Computed values

Fe2La3NaO9 (P3c1); DFT-HSE06; E_g^HSE06 0.90 eV
Ca3AgAu2P3 (P63/mmc); DFT-r2SCAN; density ρ 6.34 g/cc; ΔE vs. competing phases 10 meV per atom; atomisation energy per atom 3.86 eV/atom; density of states at the Fermi level 0.02 per eV per atom
LiBS2O8 (Pc); DFT-r2SCAN; ΔE_f -1.8 eV/atom
ZrScYEuO6 (P21); DFT-r2SCAN (remark: the magnetic order is undecided); maximum on-site magnetic moment 6.64 μB; saturation magnetization 0.63 T; energy of the lowest non-ferromagnetic order relative to the ferromagnetic state 0.0 meV per magnetic atom
Li4BO2I3 (P1); DFT-PBE; ΔE_f -1.6 eV/atom
Ta4ScC5 (I4/m); DFT-PBE; atomic volume 11 Å³ per atom
CoCl2 (Cm); r2SCAN+rVV10; density ρ 3.48 g/cc; ΔE vs. competing phases 46 meV per atom; atomisation energy per atom 3.57 eV/atom [observed: CoCl2 (R-3m): cohesive energy = 3.47 eV per atom; CoCl2 (hexagonal, R-3m): density = 3.36 g/cm³ (298 K)]
Sr2HgAs2 (Ibam); DFT-r2SCAN; atomic volume 29 Å³ per atom
CdCaC (F-43m); DFT-r2SCAN; density ρ 5.17 g/cc; atomisation energy per atom 3.25 eV/atom; density of states at the Fermi level 0.003 per eV per atom
CaF2 (P-62m), no spin; DFT-r2SCAN; ΔE_f -4.2 eV/atom [observed: CaF2 (Fm-3m): formation enthalpy = -1228 kJ/mol (298 K)]
BaWO4 (I41/amd); DFT-HSE06; calculated E_g 6.1 eV
KLi3S2 (Pmn21); r2SCAN+rVV10; density ρ 1.94 g/cc; ΔE vs. competing phases 110 meV per atom; atomisation energy per atom 3.36 eV/atom
ZnO; DD-RSH-CAM with spin-orbit coupling; calculated E_g 3.9 eV [observed: band gap = 3.37 eV (wurtzite)]
NaInTe2O6 (Pbca); r2SCAN+rVV10; bulk modulus K 58 GPa
AgCuYb2Sb2 (P3m1), no spin; DFT-r2SCAN; density ρ 9.17 g/cc; atomisation energy per atom 3.40 eV/atom; density of states at the Fermi level 0.198 per eV per atom
VRh2Ge (Fm-3m); DFT-r2SCAN; atomic volume 14 Å³ per atom